First-principles data

1. the asymmetric 44.4° grain boundary (1 -11 5)/(-1 -1 1) (Σ21) in fcc Rh: RPBE (remark: not checked against measurements) grain boundary energy 1.33 J/m²
2. ZnTe in F-43m, interstitial Mg: DD-RSH-CAM (remark: a lower state may be missing; a further charge may be stable; this method missed its lab check) highest stable charge 2 e
3. MnP-type NiSi, P on the Ni site (P_Ni): RPBE (remark: not checked against measurements) lowest principal value of the elastic dipole (positive if it expands the crystal) 1.1 eV, middle principal value of the elastic dipole (positive if it expands the crystal) 11.4 eV, highest principal value of the elastic dipole (positive if it expands the crystal) 12.4 eV
4. hydroxylated monoclinic ZrO₂(1̄11) with 4.5 bridging OH nm⁻², reaction O-H* + MoCl5 → O-MoCl4* + HCl at a full inhibitor layer of butylphosphonic acid (bound by BuPO3H2 + OH* → PC4H10O3* + H2O; 4.5 per nm²), less one molecule per cell,, cell footprint 1.33 nm²: HSE06-D3(BJ)//r2SCAN+rVV10 (remark: not checked against measurements; a surface atom is drawn up, over an unknown barrier; other bonds change too; the reference layer relaxed to a lower form) reaction energy (from the separated reactants to the adsorbed products) -1.86 eV
5. the reaction acac* → CH3C(CH)O* + CH3CO* on Ru(10-15), acac: acetylacetonate: harmonic transition-state theory on r2SCAN+rVV10//rev-vdW-DF2 (remark: the same calculation in rev-vdW-DF2 missed its lab check on barriers) log10 of the forward rate constant in s⁻¹ (200 °C) 6.0, log10 of the forward rate constant in s⁻¹ (300 °C) 7.3, log10 of the forward rate constant in s⁻¹ (400 °C) 8.2, log10 of the backward rate constant in s⁻¹ (300 °C, per site at unit coverages) 6.4
6. cubic BAs in F-43m, vacancy of B next to interstitial H, charge -2: r²SCAN (remark: such values missed their lab check) initial-state As 3d binding-energy shift from the perfect crystal (one atom 1.9 Å from the defect's centre) -0.87 eV, initial-state As 3d binding-energy shift from the perfect crystal (mean over 3 atoms 2.2 Å from the defect's centre) -2.11 eV
7. O + Mg system (two neutral atoms in free space), classical trajectories on the repulsive branch of the lowest potential curve found, Mg impinging on stationary O, laboratory impact energy: scalar-relativistic r2SCAN (remark: not checked against measurements) nuclear stopping cross section (at 252 eV) 224 eV Å², nuclear stopping cross section (at 756 eV) 335 eV Å², nuclear stopping cross section (at 2519 eV) 484 eV Å², nuclear stopping cross section (at 7557 eV) 551 eV Å²
8. H-decorated O vacancy near the interface of amorphous Al₂O₃ on amorphous InGa₃Zn₂O₈, d_int = 0.3 Å (in a-InGa₃Zn₂O₈, from interface #1): r²SCAN (remark: one site in one model; includes a wider rearrangement of the stack; a lower structure may be missing; the passivant doesn't stay bonded at the defect; its depth differs with its charge; not checked against measurements) passivation reaction energy (negative if exothermic) exchanging atoms with H2 molecules (Fermi level at mid-gap of amorphous InGa3Zn2O8) -1.59 eV
9. gas-phase dissociation Cu(NEtMe)⁺ → Cu + NEtMe⁺ (rearranged): ωB97M-V//ωB97X-D3(BJ) (remark: not checked against measurements) dissociation energy at 0 K 0.49 eV
10. gas-phase dissociative ionization e⁻ + GaCl2(dmp) → GaCl2⁺ + dmp + 2 e⁻, dmp: 3-dimethylaminopropyl: B2GP-PLYP-D3(BJ)//ωB97X-D3(BJ) (remark: not checked against measurements) thermochemical threshold energy at 0 K 12.37 eV
11. interstitial H in amorphous InGaZnO4 (cooled at 3 K/ps), 168-atom sample no. 7, Fermi level at the conduction band minimum, against ½H2: r²SCAN (remark: a learned potential made the glass; not checked against measurements) formation energy at the most stable site (charge +1) -0.91 eV, formation energy at the most stable site (charge -1, counting only the hydride at -1) 0.92 eV, formation energy at the most stable site (charge -1, as a hydroxyl beside two trapped electrons) 0.30 eV
12. clean (100) surface of TiN, reaction WF6 → WF6* (between the inhibitors) at a full inhibitor layer of acetylacetone (enol) (bound by Hacac → C5H7O2* + ½ H2; 3.4 per nm²), less one molecule per cell,, 1.78 nm² periodic slab, gas held at 10 Pa: transition-state theory on rev-vdW-DF2//r2SCAN+rVV10 (remark: not checked against measurements; from a constrained structure, not a true saddle; its electronic state is in doubt; the adsorbed precursor is ionized, so this holds only at about one per cell; the product can fall back, so it assumes a further step that takes 1 s; the top may be a constrained point on the way into the layer; with estimated vibrations) log10 of the net rate per site in s⁻¹, ignoring competing reactions (250 °C) 2.6, log10 of the net rate per site in s⁻¹, ignoring competing reactions (400 °C) -0.9, log10 of the net rate per site in s⁻¹, ignoring competing reactions (550 °C) -3.0
13. SiMe3(NMe2) adsorbed on amorphous Si3N4 with 4.3 NH2 and 4.3 NH per nm², molecular adsorption, coverage 0.86 nm⁻²: rev-vdW-DF2//r2SCAN+rVV10 (remark: not checked against measurements; one small patch, and a learned potential made the glass; the surface is metastable, as it has a lower form) adsorption energy (negative if bound) -0.64 eV
14. tetragonal P42/nmc phase of ZrO₂ with 12.5% Si on cation sites, the dopants filling neighbouring cation planes one after another, planes normal to the polar phase's b axis, Zr₂₈Si₄O₆₄ cell at its equilibrium lattice parameters: r2SCAN+rVV10 (remark: this method missed its lab check) mean static permittivity (at fixed strain) 28.6, lowest principal static permittivity (at fixed strain) 23.7, middle principal static permittivity (at fixed strain) 29.5, highest principal static permittivity (at fixed strain) 32.5
15. InAs in F4̄3m, (110) antiphase boundary, translated parallel to the fault from the ideal position, compressed 3% perpendicular to it at constant stress, mechanical work included: LDA on r2SCAN geometries (remark: not checked against measurements) fault energy 379 mJ/m²
16. corundum (Al₂O₃), Cl on the O site (Cl_O), charge state +1, free-carrier scattering neglected, defect concentration 1 × 10²⁰ cm⁻³, directionally averaged: HSE06 (partly with r2SCAN force constants) + T-matrix and Boltzmann transport (remark: the same calculation in r2SCAN missed its lab check on dopants that give free carriers; the defect's scattering is probably a little low) lattice thermal conductivity at 300 K (with only the defect's force-constant change) 33.2 W/(m K)
17. the reaction TaNF4* + H* → TaNF3* + HF* on N-terminated ε-TaN(10-11): harmonic transition-state theory on optB88-vdW//rev-vdW-DF2 (remark: the same calculation in rev-vdW-DF2 missed its lab check on barriers; a lower path, on which other bonds change too, may exist; a much lower path may exist; a reactant or product has no intact minimum) log10 of the forward rate constant in s⁻¹ (200 °C, per site at unit coverages) -13.5, log10 of the forward rate constant in s⁻¹ (300 °C, per site at unit coverages) -8.8, log10 of the forward rate constant in s⁻¹ (400 °C, per site at unit coverages) -5.5
18. 3C-SiC in F4̄3m, Sn on the C site (Sn_C), neutral charge state: r2SCAN + T-matrix and Boltzmann transport (remark: this method missed its lab check; may not be converged in the phonon mesh; rough, as it's largely extrapolated to long waves) lattice thermal conductivity at 300 K (1e21 defects/cm³) 58.0 W/(m K)
19. clean (1̄11)-oriented monoclinic HfO₂ surface, surface Hf atom (bonded to 6 O, and to Cl of the adsorbate; 1.3 Å below the adsorbate-free surface's top heavy atom) beside the adsorbed product of the step MoO2Cl2 → MoO2Cl* + Cl*, coverage 0.76 × 10¹⁴ cm⁻²: r2SCAN ΔSCF on r2SCAN+rVV10 geometries (remark: its lab check passed, but had no case like this; its calibration, in a metal, may not carry over; the product may have lower forms; less sure for a transition metal in a compound) core-level Hf 4f7/2 binding energy (from the vacuum level of the adsorbate-free surface, calibrated to one measured line) 21.67 eV
20. the gas-phase dissociative ionization e⁻ + RuO3F → RuO2F⁺ + O + 2 e⁻: r2SCAN-D4//ωB97X-D3(BJ) (remark: not checked against measurements; the double hybrid and the other functionals disagree; a ground state's spin is unsure) thermochemical threshold energy at 0 K 14.44 eV
21. Co/Si-terminated CoSi(100) with adsorbed SiCl₂: RPBE//rev-vdW-DF2 (remark: the same calculation in rev-vdW-DF2 missed its lab check) adsorption energy (negative if bound) -1.55 eV, formation energy (against HCl(g), SiH4(g) and H2(g)) -1.64 eV
22. the gas-phase dissociative electron attachment e⁻ + SnMe3(dmae) → SnMe2(dmae) + CH3⁻, dmae: 2-dimethylaminoethoxo: PBE0-D3(BJ)//ωB97X-D3(BJ) (remark: not checked against measurements) thermochemical threshold energy at 0 K 2.75 eV
23. amorphous 2:1:1 indium-gallium-zinc oxide, In atom (with a share of the trapped electrons; neighbours O at 2.07, 2.11 and 2.20 Å; nearest metal Zn at 2.63 Å; 4.41 Å from the defect) at interstitial H (charge -1; as a hydroxyl; nearest metals In at 2.5 Å, Zn at 2.6 Å, Ga at 2.6 Å, In at 2.6 Å and In at 3.0 Å): HSE06 on r2SCAN geometries (remark: such values missed their lab check, which had only other elements; a learned potential made the glass; it may ionize in a larger cell; metals trap two of the electrons, and in HSE06 such forms are almost never as stable as charge +1; includes a lasting rearrangement of the glass; the sign means little, as η is near 1) quadrupole coupling C_Q of ¹¹⁵In -250 MHz, field-gradient asymmetry η 0.94
24. reaction Ti(N(CH3)2)* → Ti* + N(CH3)2* on Si/Ti-terminated C54-TiSi2(131) (axes a < b < c): RPBE//rev-vdW-DF2 (remark: this method puts whole depositions too far uphill) reaction energy (each species adsorbed separately) 0.52 eV
25. gas-phase dissociative ionization e⁻ + MoO2MeCl → MoO2Me⁺ + Cl + 2 e⁻: PBE0-D3(BJ)//ωB97X-D3(BJ) (remark: not checked against measurements) thermochemical threshold energy at 0 K 13.09 eV
26. gaseous RuI(CO)3⁻, anion of: tricarbonyliodoruthenium: ωB97M-V//ωB97X-D3(BJ) ground-state spin multiplicity 1
27. perovskite (SrTiO₃)_4 containing 1 Sr-site La and 1 Ti-site Al, lowest-energy configuration found, (001) film under -3% biaxial strain, space group P2, pseudocubic axes with a ≤ b, single domain, constant strain, 0 K: r2SCAN+rVV10 with PBEsol's Born charges and ε∞ (remark: this method missed its lab check; for one orientation of the dopants; omits the quantum motion that keeps real SrTiO3 non-polar) mean static permittivity 75.7, static permittivity normal to the film 121, static permittivity along a 44.6, static permittivity along b 61.1, static permittivity along c 121
28. intermediate of the gas-phase abstraction RuCl2(CO)3 + H → RuCl(CO)3 + HCl, doublet, with both the old and the new bonds, off the path: PW6B95-D3(BJ)//ωB97X-D3(BJ) (remark: not checked against measurements) enthalpy at 298 K relative to the separated reactants -175.2 kJ/mol
29. gaseous GaMe2(SiH3), name: dimethyl(silyl)gallium: ωB97X-D3(BJ) Ga-C distance (center to ligand) 1.972 Å, Ga-Si distance 2.404 Å, C-Ga-C angle 118 degrees, smallest C-Ga-Si angle 121 degrees, largest C-Ga-Si angle 122 degrees
30. YAu3 in Pmmn, r2SCAN structure, axes a < c < b: PBEsol + Boltzmann transport with a constant relaxation time (remark: the same calculation in r2SCAN missed its lab check on Hall coefficients for a constant mean free path; the mean Hall coefficient's sign depends on the scattering that is assumed) ordinary weak-field Hall coefficient at 295 K (negative if electron-like) (field along a) -3.33 ×10⁻¹⁰ m³/C, ordinary weak-field Hall coefficient at 295 K (negative if electron-like) (field along b) -2.92 ×10⁻¹⁰ m³/C, ordinary weak-field Hall coefficient at 295 K (negative if electron-like) (field along c) 0.709 ×10⁻¹⁰ m³/C, ordinary weak-field Hall coefficient at 295 K (negative if electron-like) (averaged over directions) -1.85 ×10⁻¹⁰ m³/C
31. Hf₀.₅Zr₀.₅O₂ (polar orthorhombic Pca2₁) doped with Ba on 3.12% of the cation sublattice and charge-balanced by vacancies on 1.56% of O sites, (001) film, -2% epitaxial strain, one Zr₁₆Hf₁₅BaO₆₃ SQS supercell: r2SCAN+rVV10 effective coordination number of O 3.3, mean bond length of O 2.121 Å
32. gaseous FeOCl⁻, quintet, anion of: chlorooxoiron: ωB97X-D3(BJ) zero-point energy 0.089 eV